[PBEsol on r²SCAN geometries] Si(111), with one H on each top Si atom, after 5.2 exchanges per nm² of H for F, one impact of a neutral 25 eV Ar atom, incident along the normal, aimed at a point 0.1 Å from the highest Si atom, on a line that passes 0.10 Å from H 1.5 Å above the top and 0.10 Å from Si at the top, slab at 0 K (remark: not checked against measurements; one trajectory, not a mean): permanent energy change of the relaxed substrate and any sputtered or scattered species at rest, referenced to the unbombarded substrate and free projectile = 7.90 eV